{"compound": "Pt(C2H4)F5(ads) on Pt(111)", "method": "rev-vdW-DF2", "remark": "this method missed its lab check; some starts fell apart, so it may be short-lived", "formation energy referenced to solid Pt and gas-phase CH4, HF and H2 [eV]": 5.58}
{"compound": "formation of Nb(SiF2CH3)(CH3)2Cl2 from Nb(CH3)3Cl2 and SiF2 via gas-phase insertion", "method": "transition-state theory with Eckart tunneling on ωB97M-V//ωB97X-D3(BJ)", "remark": "this method missed its lab check on rates; overstated, as the saddle lies below the reactants; may be far slower at low pressure", "log10 k at 100 °C (high-pressure limit, k in cm³ molecule⁻¹ s⁻¹)": -13.0, "log10 k at 200 °C (high-pressure limit, k in cm³ molecule⁻¹ s⁻¹)": -13.1, "log10 k at 300 °C (high-pressure limit, k in cm³ molecule⁻¹ s⁻¹)": -13.1, "log10 k at 400 °C (high-pressure limit, k in cm³ molecule⁻¹ s⁻¹)": -13.1}
{"compound": "loss of one H atom from adsorbed HCHO to the Ir(111) surface, leaving HCO* and H*, at a chlorine precoverage of 7.8 atoms per nm²", "system": "cell cross-section 1.03 nm^2", "method": "rev-vdW-DF2", "remark": "this method missed its lab check on clean surfaces' barriers; the layer rearranges into a higher form than its reference, and a lower one may exist; an adsorbed state may be short-lived; the search may have missed a lower arrangement of the layer", "E_a from the adsorbed reactant [eV]": 0.35}
{"compound": "zinc blende ZnO doped with 4.17% Mn on the cation sites", "system": "σ = 0, single SQS configuration, Zn46Mn2O48", "method": "HSE06 on r2SCAN+rVV10 geometries", "remark": "not checked against measurements", "valence band offset relative to the wurtzite phase (anion-aligned) [eV]": -0.02, "conduction-band offset relative to the wurtzite phase, aligned at the anions [eV]": -0.11}
{"compound": "α-quartz SiO2", "space_group": "P3_221", "system": "O_i–Sn_Si center, lowest-energy configuration for each charge state", "method": "r²SCAN", "remark": "one charge would lose its carrier to a band; not checked against measurements", "(+/2+) level relative to the valence band maximum [eV]": -0.17, "pressure coefficient of the (+2/+1) transition level relative to the valence band maximum [meV/GPa]": 49, "pressure derivative of the (+2/+1) level depth below the conduction-band minimum [meV/GPa]": 44}
{"compound": "Ge", "system": "Hg_Ge, lowest-energy configuration for each charge state", "method": "HSE06", "remark": "the spin is unsure", "ΔE_f (q = 0) at a hydrostatic volume change ΔV/V_0 = -1.5% [meV]": 72, "ΔE_f (q = 0) at a hydrostatic volume change ΔV/V_0 = +1.5% [meV]": -71, "ΔE_f at -2% biaxial strain in the (001) plane, lowest-energy defect orientation, q = 0 [meV]": -25, "ΔE_form (-1% strain, uniaxial stress ∥ [110], q = 0, most stable orientation) [meV]": -1, "ΔE_form (+1% strain, uniaxial stress ∥ [110], q = 0, most stable orientation) [meV]": -82}
{"compound": "amorphous In-Zn mixed oxide with a molar In-to-Zn ratio of 1:2", "system": "O atom (bonded to 1 In and 2 Zn at 1.90 to 2.07 Å), no defects, quench #6", "method": "LAK on r2SCAN geometries", "remark": "such values missed their lab check; a learned potential made the glass", "¹⁷O C_Q [MHz]": 4.99}
{"compound": "F_O in amorphous In-Ga-Zn-O (In:Ga:Zn = 3:1:1)", "system": "at an O position whose bonds to In were 2.10, 2.18, 2.23 and 2.40 Å long before the defect was created", "method": "HSE06", "remark": "a learned potential made the glass; not checked against measurements; one site in one model; includes a lasting rearrangement of the glass", "Fermi level, counted upwards from the conduction band minimum, at which the ion takes two electrons and parts into a neutral O vacancy and a distant ion (charge +1) [eV]": 0.95}
{"compound": "amorphous In-Ga oxide (In:Ga = 1:2)", "system": "O atom (bonded to 1 In and 2 Ga at 1.83 to 2.09 Å) (the highest in coupling of 3 such), defect-free, quenched sample 6", "method": "LAK on r2SCAN geometries", "remark": "such values missed their lab check; a learned potential made the glass", "¹⁷O C_Q [MHz]": 5.36}
{"compound": "amorphous Ga-Zn oxide (Ga:Zn = 1:1)", "system": "O atom (bonded to 2 Ga and 2 Zn; 3.38 Å from the defect) at an O vacancy holding two H (charge +2; as one H on metal and a hydroxyl; the missing O was bonded to 2 Ga and 1 Zn; nearest metals Ga at 1.5 Å, Zn at 2.4 Å, Ga at 2.5 Å, Zn at 3.1 Å and Zn at 3.3 Å)", "method": "LAK on r2SCAN geometries", "remark": "such values missed their lab check; a learned potential made the glass; the sign means little, as η is near 1", "¹⁷O C_Q [MHz]": -1.89}
{"compound": "amorphous In-Ga mixed oxide with a molar In-to-Ga ratio of 1:5", "system": "O atom (bonded to 3 Ga; 3.99 Å from the defect) at an O vacancy holding two H (charge 0; as two H on metals; the missing O was bonded to 1 In and 2 Ga; nearest metals Ga at 2.0 Å, In at 2.0 Å, Ga at 2.4 Å, Ga at 3.0 Å and Ga at 3.2 Å)", "method": "LAK on r2SCAN geometries", "remark": "such values missed their lab check; a learned potential made the glass", "¹⁷O C_Q [MHz]": 5.57}
{"compound": "cubic BN (F-43m) doped with C on 3.12% of the B sites (2.7×10²¹ cm⁻³)", "system": "ordered neutral dopants, r2SCAN lattice parameters of the pristine host, site symmetry 3m, spin-orbit coupling neglected", "method": "HSE06 on r2SCAN geometries", "remark": "not checked against measurements; one dopant per cell can't show mixed charge states", "number of free charge carriers in the host bands per impurity atom": 0.00}
{"compound": "bare Si0.5Ge0.5(100), with buckled dimers (p(2×2))", "system": "O atom (bonded to O, and to Ge of the surface) of intact adsorbed O2, coverage 0.82 per nm²", "method": "r2SCAN on r2SCAN+rVV10 geometries", "remark": "one random arrangement of the alloy; at best metastable, as a reacted form is lower; less sure, as electrons probably drifted into a level that the hole pulls down", "Bader charge of O with the core hole (hole charge included) [e]": -0.36, "Bader electrons gained by the adsorbate upon core-hole creation (overestimates the charge transfer)": 0.58}
{"compound": "pristine Ru(0001) slab", "system": "band of the in-plane vibration of H bonded to three Ru (the lower in wavenumber of 2 such; one mode per cell) at the reacting site before the step Me* + H* → CH4 (earlier: CH4 dissociates at a bond to H), supercell cross-section 1.0 nm²", "method": "r2SCAN+rVV10", "remark": "not checked against measurements", "infrared intensity I_⊥ (per cell, field perpendicular to the surface plane) [km/mol]": 0.3}
{"compound": "AlI3 adsorbed on Al-terminated θ-CuAl2(001) precovered with 1.1 iPr-amd per nm²", "system": "1.83 nm² cell, iPr-amd: N,N'-diisopropylacetamidinate", "method": "r2SCAN+rVV10//rev-vdW-DF2", "remark": "the same calculation in rev-vdW-DF2 missed its lab check on clean surfaces; the surface itself rearranges", "adsorption energy (negative values indicate binding) [eV]": -2.32}
{"compound": "PH2(a) → PH(a) + H(a) on CoSi2(110)-Co/Si", "method": "optB88-vdW//rev-vdW-DF2", "remark": "not checked against measurements", "energy of reaction with all species adsorbed separately [eV]": 0.05}